| crystal | space group | system | method | result |
|---|---|---|---|---|
| Pb₄Fe₃O₈F | P4/mmm, No. 123 | 3 GPa | hybrid DFT (HSE06) | largest spin moment on one atom 4.274 μB |
| FeOCl (iron(III) oxychloride) | P2/c, No. 13 | with the lattice vectors of FeOBr | BEEF-vdW | largest spin moment on one atom 3.743 μB |
| Mn₇CuN₂ | P4/mmm, No. 123 | - | hybrid DFT (HSE06) | largest spin moment on one atom 4.061 μB |
| Ca₂OsBiO₆ | R3̄, No. 148 | - | optB88-vdW | largest spin moment on one atom 1.784 μB |
| vanadium(IV) oxide(R) | - | uniaxial strain ∥ [110]: +1.2% | hybrid DFT (HSE06) | largest spin moment on one atom 1.024 μB |
| BaMoSe₃ | P6₃/mmc, No. 194 | 1 GPa | hybrid DFT (HSE06) | largest spin moment on one atom 1.519 μB |
| Hf₃Cr₂C₄N | R3m, No. 160 | - | hybrid DFT (HSE06) | largest spin moment on one atom 2.478 μB |
| U₃O₈ (uranium(V,VI) oxide) | Cmmm, No. 65 | relaxed from C222 | DFT (r2SCAN) | largest spin moment on one atom 0.834 μB; energy relative to the Cmmm structure 0.00 meV/atom |